First-principles data

orthorhombic ordered GeAs0.5P0.5 [Amm2], m/n superlattice, m = 1, n = 1 by LDA => computed band gap 0.00 eV
monoclinic CuRu4 [C2/m] by OFR2 (remark: doubtful: it includes the strain energy of another functional's geometry) => ΔE_f 0.20 eV atom⁻¹
tetragonal ordered PdAl0.5Ga0.5 [P4/mmm], m/n superlattice, m = 1, n = 1 by r2SCAN => Debye temperature (elastic) 299.8 K
orthorhombic WFe3 [Cmcm] by PBEsol => mean density of states in a window of roughly ±0.4 eV centred on E_F 0.929 states/eV per atom, near-E_F spin polarization -14.66 %, maximum local spin moment 2.359 μ_B
SnS2 [I-42d] by HSE06 => volume per atom 29.7 Å^3/atom
tetragonal CuAgP2N4 [I-4], m/n superlattice, m = 1, n = 1 by HSE06 => mass per unit volume 5.823 g/cm^3, average nearest-neighbor distance ⟨d_NN⟩ 1.792 Å, unit-cell parameter a 4.686 Å, cell length c 7.517 Å, mean separation ⟨d⟩ between copper and its 4 closest neighbors 2.235 Å, mean separation ⟨d⟩ between silver and its 4 closest neighbors 2.294 Å
orthorhombic Ba2CaMgPb2 [Pmc2_1], m/n superlattice, m = 1, n = 1 by PBEsol => ΔE_f -0.57 eV atom⁻¹
rhombohedral Hf2CTe [R3m] by HSE06 => ΔE_f -0.96 eV atom⁻¹
cubic TiTaMo4 [F-43m] by r2SCAN => ΔE_f 0.00 eV atom⁻¹
monoclinic MgCuAgSnTe4 [P2], m/n superlattice, m = 2, n = 2 by r2SCAN => mean separation ⟨d⟩ between copper and its 4 closest neighbors 2.586 Å, mean separation ⟨d⟩ between silver and its 4 closest neighbors 2.772 Å
BaSrOTe [P4/nmm], 1 + 1 superlattice by HSE06 => ΔE_f -2.38 eV atom⁻¹
B19′ NiTi by r2SCAN (remark: doubtful) => mean density of states in a window of roughly ±0.4 eV centred on E_F 0.707 states/eV per atom